First-principles data

r²SCAN gives a Ga atom (bonded to 4 O; 3.97 Å from the defect) at an O vacancy holding one H (charge +1; as H on metal; the missing O was bonded to 3 Ga and 1 Zn; nearest metals Ga at 1.7 Å, Ga at 2.1 Å, Ga at 2.3 Å, Zn at 2.8 Å and Ga at 3.5 Å) in gallium zinc oxide (amorphous, 5 Ga per 1 Zn) (remark: not checked against measurements; a learned potential made the glass; without the cell's charged background, about 0.2 eV higher per unit of positive charge; with the core hole its sign may differ) an initial-state Ga 1s core-level shift (CLS) from the mean Ga binding energy in the defect-free film of -0.07 eV and a defect-induced initial-state shift in the Ga 1s binding energy of the same atom of 0.16 eV.
HSE06 on r²SCAN geometries predicts that an O atom (bonded to 1 In and 2 Ga at 1.82 to 2.05 Å) in indium gallium oxide (amorphous, 1 In per 5 Ga) (defect-free, quenched sample 6) (remark: such values missed their lab check; a learned potential made the glass) has a ¹⁷O C_Q of 5.43 MHz.
RPBE//rev-vdW-DF2 predicts that MoOF4(ads) → MoF4(ads) + O(ads) on Mo(110) at a CO precoverage of 10.7 nm⁻² (1.12 nm² cell) (remark: a ligand has nearly left the adsorbed molecule; the barrier may be far too high, as the path may not begin at the reactant's lowest pose; the saddle has no imaginary mode on a rigid slab; the reactant is unbound in this method, so this means little) has a barrier height from the adsorbed reactant to the transition state of 0.81 eV.
RPBE//rev-vdW-DF2 gives SiH3Cl* dissociation to SiH2Cl* and H* on C6H6-precovered (1.7 nm⁻²), Si-terminated C54-TiSi2(111) (1.82 nm² cell) an E_TS − E(separately adsorbed products) of 0.63 eV and a transition-state level on the energy profile, with the gas-phase reactant as zero of 0.37 eV.
PBEsol ΔSCF on r²SCAN+rVV10 geometries predicts that a surface F atom (bonded to Hf, and to Al of the adsorbate; 0.1 Å above the adsorbate-free surface's top heavy atom) beside intact adsorbed AlCl3 on monoclinic HfO2 (-111) surface after fluorination (18.3 × 10¹⁴ F atoms/cm²) (coverage 0.76 per nm²) (remark: its lab check passed, but had no case like this; the surface is metastable, as it has a lower form; a bond of the surface opens) has a F 1s core ionization energy (relative to the vacuum level of the surface with no adsorbate, calibrated using one experimental peak) of 693.35 eV.
r²SCAN+rVV10 gives antipolar orthorhombic (Pbca) ZrO2 doped with 12.5 cat.% Gd, charge-compensated by oxygen vacancies on 3.12% of the O sites (clamped to the polar phase's (111) plane at -2% biaxial strain, in its own lowest orientation, one quasi-random Zr28Gd4O62 cell) a Bader charge of Gd (average) of 2.21 e, a Bader charge of Zr (average) of 2.68 e and a Bader charge of O (average) of -1.35 e.
rev-vdW-DF2 gives detachment of acac from BH2 in BH2OC(CH3)(CHC(CH3)(O))* on Ir(100), with both fragments remaining adsorbed (acac: acetylacetonate) (remark: this method missed its lab check; the barrier may be far too high, as the path may not begin at the reactant's lowest pose; a reactant or product has no intact minimum; further bonds break past the saddle) a transition-state level on the energy profile, with the gas-phase reactant as zero of -0.98 eV.
optB88-vdW//rev-vdW-DF2 predicts that the reaction SiH3CH3* → CH3* + SiH3* on the Co/Si termination of CoSi(100) precovered by iPr-amd at 1.3 per nm² (1.56 nm² cell, iPr-amd: N,N'-diisopropylacetamidinate) (remark: not checked against measurements; it may split as it lands) has a reaction energy relative to isolated adsorbed species, without coadsorbate interactions of -0.09 eV.
transition-state theory on r²SCAN+rVV10 predicts that the reaction In-O + H2 → In-H + H-O of one molecule with one In-O bond in In2O3 (amorphous) (at one 2.11 Å bond picked as typical, with the attacked In bonded to 5 O, and the leaving O to 4 In at angles of 99°, 117° and 126° to the bond) (remark: not checked against measurements; a learned potential made the glass; other bonds change too; the search is unsure in glasses with a metal; reducing the cations instead may be far more favourable; no tunnelling or back reaction) has a log10 of the rate constant in s⁻¹ from the pre-reaction complex at 400 °C of 11.2, a log10(r/s⁻¹) for the per-bond rate r at 400 °C and an equilibrium gas pressure of 1 bar of -6.5, a log10 of the rate constant in s⁻¹ from the pre-reaction complex at 900 °C of 12.1 and a log10(r/s⁻¹) for the per-bond rate r at 900 °C and an equilibrium gas pressure of 1 bar of -0.9.
r²SCAN predicts that an added Ru atom in HfB2 (space group P6/mmm) (having taken the site of one B, which it pushed off) has a magnetic moment on the Ru atom of 0 Bohr magnetons, a relaxation volume of 29.4 Å3, a nearest Ru–B separation of 2.01 Å and a nearest Ru–Hf separation of 2.60 Å.
HSE06 on r²SCAN geometries gives the recoil ejection of Cl from the surface of HCl-modified α-quartz SiO2(0001) (initially bare, siloxane-bridged, 0.7 HCl/nm²) (kick along the outward normal to the Cl atom, which has 1 Cl-Si bond to the surface and is outermost, 1.44 nm² cell at 0 K) (remark: not checked against measurements) a frozen-geometry removal energy E_rem of neutral Cl of 5.01 eV.
LAK on r²SCAN geometries gives a Ga atom (bonded to 4 O; 3.66 Å from the defect) at an O vacancy with one H 2.1 Å away (charge -1; as H on metal; the missing O was bonded to 1 In and 2 Ga; the metals nearest to the vacant site are Ga at 1.6 Å, Ga at 1.6 Å, In at 2.3 Å, Ga at 3.5 Å and Ga at 3.8 Å) in amorphous phase of In-Ga-Zn-O with 2:3:1 cation stoichiometry (remark: such values missed their lab check; a learned potential made the glass; metals trap two of the electrons, and in HSE06 such forms are almost never as stable as charge +1) a ⁷¹Ga quadrupole coupling constant (C_Q) of 16.2 MHz.